| Formula | Symmetry | Case | Functional | Remark | WF [eV] |
|---|---|---|---|---|---|
| Pd6Au2Ag | No. 12 | (100)-oriented surface, 8.4 Å thick | HSE06 | - | 5.00 |
| Hf3Se4 | No. 12 | (010)-oriented surface, 8.9 Å thick | r²SCAN | - | 3.92 |
| Hf3Pt2NiAl3 | P-62m | (10-10) surface, 12.2 Å film | LDA | - | 3.88 |
| Y2ScZn | No. 99 | (110)-oriented surface, 4.8 Å thick | HSE06 | - | 3.04 |
| SrMg2Au | Cmcm | (110) surface, 16.4 Å film | r2SCAN+SOC | - | 3.47 |
| Nb2CSb | No. 166 | (11-20)-oriented surface, 8.2 Å thick | HSE12s | - | 4.06 |
| MoPt5 | Cmmm | (010) surface, 5.9 Å film | PBEsol | - | 5.34 |
| V4SbSe8 | No. 216 | (001)-oriented surface, 5.1 Å thick | optPBE-vdW | - | 5.11 |
| Hf3S2SeTe3 | No. 157 | isolated sheet, 1-layer | LDA | - | 4.95 |
| CoPt2Ge4 | No. 12 | (110)-oriented surface, 9.5 Å thick | vdW-DF3-opt2 | - | 4.85 |
| NbTe3 | - | Ta_Nb in a sheet, 1-in-8 replacement | MS-B86bl | - | 4.74 |
| Mn2RuSn | No. 216 | (110)-oriented surface, 8.6 Å thick | PBEsol | doubtful | 4.46 |
| Ti4NbGe3 | No. 140 | (101)-oriented surface, 11.3 Å thick | r²SCAN | - | 3.82 |
| YNi4GaAl2 | No. 166 | (11-20)-oriented surface, 8.0 Å thick | HSE06 | - | 4.30 |
| Mg5Rh4Pd | P4/mmm | (110) surface, 8.8 Å film | HSE06 | - | 4.24 |
| Ti2CrCo | Fm-3m | (110) surface, 8.4 Å film | PBEsol | - | 4.52 |
| Zr4CuAs | P4/mcc | (101) surface, 6.2 Å film | HSE06 | - | 3.47 |
| CrAl12 | No. 204 | (001)-oriented surface, 3.7 Å thick | rVV10 | - | 4.12 |
| Ru5Pt2 | No. 71 | (010)-oriented surface, 9.5 Å thick | HSE06 | - | 5.08 |
| Ir3PtGa4 | P4/mmm | (110) surface, 4.1 Å film | PBEsol | - | 5.02 |
| TaMo6 | No. 148 | (11-20)-oriented surface, 11.8 Å thick | WC | - | 4.03 |
| In2Se | - | (001)-oriented film, around 9 angstroms thick, outermost indium swapped out for thallium | PBEsol | - | 3.34 |
| YScIr | No. 62 | (001)-oriented surface, 4.3 Å thick | r²SCAN | - | 2.75 |
| Mo2Ni | No. 140 | (101)-oriented surface, 9.2 Å thick | r²SCAN | - | 4.57 |